Calculated properties

Within CHGNet 0.3.0 (machine-learned potential), Pd4ZnO8 [R-3m, No. 166] (remark: without LO-TO splitting) is found to have a maximum zone-center phonon frequency (no LO-TO splitting) of 455 cm-1.

Within OFR2, Ti3Pd4Si4 [Immm] is found to have a density of states within about 0.4 eV of the Fermi energy of 0.563 states/eV per atom.

Ti6SiC2F6 [P-31m, No. 162] was studied in r2SCAN+rVV10, where its enthalpy of formation equals -2.17 eV per atom.

CeIrAl4Sn2 [P4/mmm, No. 123] was studied in HSE06, where its net magnetization equals 0.10 μB/atom.

Within SevenNet-l3i5 (machine-learned potential), SrNi2P2 [I4/mmm, No. 139] is found to have an enthalpy of formation of -0.81 eV per atom.

BeCdZnSe3 [Imm2, No. 44] (-2.4% uniaxial strain parallel to [010]) was studied in DD-r2SCANH, where its calculated bandgap equals 2.62 eV.

Within r2SCAN, In5AlN4P2 [P3m1] (-2% uniaxial strain along [11-20]) is found to have an a-axis lattice constant of 3.668 Å, a c lattice constant of 18.35 Å, a D_calc of 5.670 g/cm3, an average distance from each atom to its closest neighbor of 2.161 Å, a minimum distance from N to its nearest neighbors of 1.854 Å and a d_max from N to its first coordination shell of 2.232 Å.

Within LDA, Na2BeGeSb2 [P3m1, No. 156] is found to have an absorption edge at α = 10 μm⁻¹ of 1.445 eV, a reflectance at 589 nm of 48.62 %, an index of refraction n for 589 nm light of 4.341, an imaginary part of the refractive index at 589 nm of 2.296, an index of refraction n for 193 nm light of 0.780 and an imaginary part of the refractive index at 193 nm of 2.076.

Within BEEF-vdW, Zn3Ge [Immm, No. 71] is found to have a reflectance at 589 nm of 80.14 %, an index of refraction n for 589 nm light of 2.663, an imaginary part of the refractive index at 589 nm of 6.340, an index of refraction n for 193 nm light of 0.313 and an imaginary part of the refractive index at 193 nm of 2.012.

Within PBEsol, VFeCu4 [Cmmm, No. 65] (remark: doubtful) is found to have a V/N of 11.4 Å3/atom.

Within LDA, MnGe [P6/mmm, No. 191] is found to have a V/N of 14.0 Å3/atom.

Within RS-DDH, C10H24P2O4 [C2/m, No. 12] (+2% uniaxial strain parallel to [001]) is found to have a calculated bandgap of 6.83 eV.

Within PBEsol, Cs4SnO4 [C2/m, No. 12] is found to have an enthalpy of formation of -1.36 eV per atom.

BaMg2Ge2 [I4/mmm, No. 139] was studied in HSE06, where its calculated bandgap equals 0.00 eV.

Within PET-OMat-S (machine-learned potential), ordered Hf0.25Ti0.75Al2 [Cm, No. 8] is found to have an enthalpy of formation of -0.43 eV per atom.

Within HSE06, YTaN2 [P3m1] (P3m1 order with 38% unlike pairs) (remark: doubtful: it includes the strain energy of another functional's geometry) is found to have an enthalpy of formation of -1.47 eV per atom.